Calculated properties

1. La2Sn5 (P2/m), K replacing La (K_La) (12-fold site), 1-in-8 replacement: r2SCAN meta-GGA (remark: doubtful) energy of substitution 2.3 eV
2. Ba3AlO5 (I4/mcm): r²SCAN+SOC electronic density of states near the Fermi level (within about 0.4 eV) 0.795 states/eV per atom
3. rhombohedral perovskite potassium metaniobate, vanadium replacing Nb, 14.3% V substitution: PBE0 calculated largest Eg near the Fermi energy 4.633 eV, calculated energy gap between occupied and unoccupied states 4.633 eV
4. ScCoP (010) (Pnma), 9.3 Å thin film: r2SCAN meta-GGA average distance from each atom to its closest neighbor 2.354 angstrom, z_max − z_min of the slab's atomic positions 7.618 angstrom, closest atom–atom distance 2.137 angstrom